The point defect V_Br[0] (site 1 of 2) in rhombohedral NaSr2InBr6 [R3] (30-atom host supercell) was studied in LDA (remark: doubtful: it relaxed to a cell whose proportions differ from the given one's by over 8%), where its net spin moment of the cell equals 1 μB and its largest spin moment on one atom equals 0.394 μB. The point defect Bi_Te (site 7 of 7) in triclinic ordered W0.25Mo0.75S0.25Te1.75 [P1] (on 1 of 28 sublattice sites) was studied in r2SCAN+rVV10, where its net spin moment of the cell equals 1 μB and its largest spin moment on one atom equals 0.388 μB. Within PBEsol, Si substituting for N (3-fold site) in SrN6 [Fddd] (1 in 36) is found to have a net spin moment of the cell of 1 μB and a largest spin moment on one atom of 0.186 μB. The point defect Pb_Al (site 1 of 2) in monoclinic monocalcium aluminate (CaAl2O4) [P21/m] (on 1 of 8 sublattice sites) was studied in PBEsol, where its net spin moment of the cell equals 0.955 μB and its largest spin moment on one atom equals 0.189 μB. Within r2SCAN, the point defect Sn_P (4-fold site) in tetragonal CsCd4P3 [P4/mmm] (on 1 of 12 sublattice sites) (remark: doubtful) is found to have a net spin moment of the cell of 0.333 μB and a largest spin moment on one atom of 0.076 μB. Within r2SCAN, Cr substituting for Ni in NiTa2O6 [P42/mnm] (25% Cr) (remark: doubtful: the moment doesn't fit the electron count, so bands are partly filled on this k-mesh) is found to have a net spin moment of the cell of 8.667 μB and a largest spin moment on one atom of 2.752 μB. The point defect Cl_S (site 2 of 2) in orthorhombic selenium monosulfide (SeS) [P212121] (on 1 of 16 sublattice sites) was studied in LDA, where its net spin moment of the cell equals 1 μB and its largest spin moment on one atom equals 0.573 μB. The point defect F_O in rhombohedral Sr3CaIrO6 [R-3c] (on 1 of 24 sublattice sites) was studied in r2SCAN, where its net spin moment of the cell equals 3 μB and its largest spin moment on one atom equals 0.511 μB.